TaMn2Fe2Cd (space group C2) by r2SCAN meta-GGA => total magnetic moment per atom 1.2 μB/atom
FeAs4 (space group C2/m), C_As defect (next to 3 As and 1 Fe), on 1 of 24 sublattice sites by HSE06 hybrid DFT => substitution energy 3.4 eV